First-principles data

[r2SCAN+SOC] tetragonal ordered SrMgSi0.5Ge0.5 (P4mm, #99), neutral Mg vacancy (V_Mg), 24-atom supercell: density of states N(E) averaged over approximately EF ± 0.4 eV = 0.325 states/eV per atom
[DFT (PBEsol)] trigonal Mg2Y3In (P-3m1, #164): elastic constant C33 = 120.2 GPa, elastic constant C44 = 25.94 GPa, polycrystalline Poisson's ratio ν (Hill average) = 0.258, polycrystalline longitudinal sound velocity = 4.471 km s⁻¹, transverse elastic wave velocity in the polycrystal = 2.553 km s⁻¹, ΘD (elastic) = 285.1 K
[HSE06 hybrid DFT] tetragonal MgHf2Zr (P4mm, #99), (110) surface, film thickness 6.6 Å: calculated bandgap = 0.0 eV
[DFT-LDA] W4MoS6Te4 (Cm): me* = 0.80 m₀
[r2SCAN+rVV10] monoclinic BaSrCuAsO (Pm, #6): E_f = -1.6 eV atom⁻¹
[HISS] orthorhombic TiVO4 (Pmma, #51), (110) surface, film thickness 6.6 Å: maximum site-projected spin moment = 1.565 μ_B
[r2SCAN+rVV10] monoclinic ordered Sc0.5Al0.5N (Pm, #6), neutral Al vacancy (V_Al) (site 1 of 4), 32-atom supercell (remark: doubtful: the run may have ended in a false, metastable or unconverged electronic or spin state): total magnetic moment per cell = 3 μ_B, maximum site-projected spin moment = 0.620 μ_B
[r2SCAN meta-GGA] tetragonal Nb8Ir (I4/mmm, #139), (110) surface, film thickness 6.8 Å: work function = 4.6 eV
[r2SCAN meta-GGA] rhombohedral Ti2HfNb2C5 (R3m, #160): a = 3.155 Å, cell length c = 38.51 Å
[HSE06 hybrid DFT] tetragonal Au5Zn4Al (P4/mmm, #123), (110) surface, film thickness 4.5 Å: density of states N(E) averaged over approximately EF ± 0.2 eV = 0.273 states/eV per atom
[HSE12s] CdSn2O2Br2, N incorporated on the O sublattice (N_O) in a sheet, 10% N-doped: ionisation energy = 6.3 eV
[HSE06 hybrid DFT] LaTaO4 (Cmc21), Pt substituting for Ta, 1 in 4: calculated largest gap near EF = 1.991 eV, calculated HOMO-LUMO gap = 1.573 eV, total magnetic moment per cell = 1 μ_B, maximum site-projected spin moment = 0.508 μ_B
[rev-vdW-DF2] TaAu, slab cut parallel to the (101) plane, thickness ≈ 12 Å, indexed as {111} in the underlying cubic cell: work function = 4.9 eV
[DFT-LDA] InSbSe3, two-dimensional crystal (remark: doubtful): ionisation energy = 5.4 eV
[r2SCAN meta-GGA] tetragonal SrPb2SnO (P4/mmm, #123) (remark: doubtful: the cell and its end members may not have kept one structure): alloy formation enthalpy from the Pm-3m parent compounds Sr3SnO and Pb3SnO = -91.47 meV/atom
[r2SCAN meta-GGA] tetragonal Ta3Au (P4/mmm, #123), neutral Ta on the Au site (Ta_Au), 32-atom supercell: density of states N(E) averaged over approximately EF ± 0.4 eV = 0.830 states/eV per atom
[HSE06 hybrid DFT] hexagonal Mg3NiIn3Ge2 (P-62m, #189), (10-10) surface, film thickness 12.5 Å: density of states N(E) averaged over approximately EF ± 0.2 eV = 0.264 states/eV per atom
[DFT (PBEsol)] Ir5Co (Pm): a = 2.706 Å, b-axis lattice constant = 4.330 Å, cell length c = 7.095 Å, volumetric mass density = 20.75 g/cm^3, nearest-neighbor distance averaged over all atoms = 2.640 Å, average distance from Co to its 12 nearest neighbors = 2.658 Å
[DFT (PBEsol)] monoclinic Sr2WAgO6 (C2/m, #12), neutral Sr vacancy (V_Sr), 30-atom supercell: density of states N(E) averaged over approximately EF ± 0.4 eV = 0.169 states/eV per atom
[HSE06 hybrid DFT] trigonal PbSn2Se2Te (P3m1, #156), (11-20) surface, film thickness 6.5 Å: calculated minimum direct band gap = 1.206 eV
[HSE06 hybrid DFT] ScOI, Br incorporated on the I sublattice (Br_I) (2-fold site) in a sheet, 12.5% Br-doped (remark: doubtful): ionisation energy = 6.4 eV
[r2SCAN meta-GGA] monoclinic ordered Ga0.625Al0.375As0.25Sb0.75 (Pm, #6), neutral Sb vacancy (V_Sb) (site 4 of 6), 32-atom host supercell, chemical potentials taken from the elemental phases: formation energy E_f = 3.2 eV
[DFT (PBEsol)] cubic Rb2PtH6 (Fm-3m, #225), (110) surface, film thickness 11.9 Å: surface energy = 0.2 J/m2
[TASK] CsNaLi4Bi2 (P3m1): harmonic average of the effective mass of holes over crystal directions = 0.441 m₀